Ba2PdPt4Ga3 (space group P-4m2) / r²SCAN / absorption of a small sphere in water (400 to 700 nm): 21 μm²/μm³ / absorption of a small sphere in water (700 to 1350 nm): 6.9 μm²/μm³
Ir2 Pd1 Sc4 Zn1 (space group R-3m) / r²SCAN / absorption of a small sphere in water (400 to 700 nm): 21 μm²/μm³ / absorption of a small sphere in water (700 to 1350 nm): 7.4 μm²/μm³
TlCuSe2 (space group I-42d) / r²SCAN / absorption of a small sphere in water (400 to 700 nm): 19 μm²/μm³ / absorption of a small sphere in water (700 to 1350 nm): 7.6 μm²/μm³
BaNi4As3 (space group P4/mmm) / r²SCAN / absorption of a small sphere in water (400 to 700 nm): 27 μm²/μm³ / absorption of a small sphere in water (700 to 1350 nm): 6.5 μm²/μm³